Crystal	Space group	Case	Method	Result
tetragonal Cu3O4Si	I-42m	-	r2SCAN+U	energy of formation -1.5 eV per atom
monoclinic Ba2HfS6Ti	P21/c	-	r2SCAN+rVV10	bulk modulus 83 GPa
Cu2MnGeO4	I-4	-	r2SCAN+U	energy of formation -1.4 eV per atom
orthorhombic CsFeI4	Pnma	-	r2SCAN+U+rVV10	largest atomic moment 3.82 μB; magnetisation 0.00 T; lead of parallel spins over the best other order -20 meV per magnetic atom
CuZnCoFeS4	P2	-	r2SCAN+rVV10	energy of formation -0.6 eV per atom
monoclinic AlH4Li	P21/c	-	r2SCANh	mean energy to give off all its H2 0.50 eV per molecule; mass that it can give off as H2 10.62 %
cubic CoFe2Ni	Fm-3m	-	DFT (r2SCAN)	largest atomic moment 3.12 μB; magnetisation 2.23 T; size of the spin polarisation at Fermi level 79 %; lead of parallel spins over the best other order 166 meV per magnetic atom
tetragonal Al4CuGeMn4	P4/m	-	DFT (r2SCAN)	energy of formation -0.2 eV per atom
orthorhombic B3Co3Mn2V	Pmma	-	DFT (r2SCAN)	net moment 1.0 μB per atom
tetragonal CoPd3Zn4	I4/mmm	-	DFT (r2SCAN)	volume 14 Å³ per atom
rhombohedral H3LiMg	R3c	(01-12)-oriented surface	DFT (r2SCAN)	surface energy 0.7 J/m²
chalcopyrite AgAlTe2	-	-	DFT (r2SCAN)	net moment 0.0 μB per atom
orthorhombic Al2GaMnTi4	Pmmm	(021)-oriented surface	DFT (r2SCAN)	work function 4.4 eV
SrRu2O6	P-31m	(0001) surface	DFT (r2SCAN)	surface energy 0.9 J/m²
hexagonal CsF3V	P63mc	-	r2SCAN+U	net moment 0.0 μB per atom
triclinic Au2CMoO6	P-1	-	r2SCAN+rVV10	theoretical band gap 0.6 eV
orthorhombic Mg5Rh6Sb	Immm	-	DFT (r2SCAN)	volume 15 Å³ per atom
trigonal BiMnNi2	P-3m1	-	r2SCAN+rVV10	largest atomic moment 3.78 μB; magnetisation 0.89 T; size of the spin polarisation at Fermi level 19 %; lead of parallel spins over the best other order 13 meV per magnetic atom
LaAl3Te6	C2/c	-	r2SCAN+rVV10	volume 33 Å³ per atom
monoclinic CaMnO4Se	C2	-	r2SCAN+U	density 3.81 g/cm³; energy above competing phases 102 meV/atom
GeIrF8	Pc	-	r2SCAN+rVV10	theoretical band gap 0.3 eV
hexagonal HgKP	P63/mmc	-	HSE06 with spin-orbit coupling	theoretical band gap 0.0 eV
tetragonal BaO9Sr2Tc3	I4/mmm	-	HSEsol	energy of formation -2.4 eV per atom
monoclinic Al3O6Rh	P21/c	-	hybrid DFT (HSE06)	theoretical band gap 3.7 eV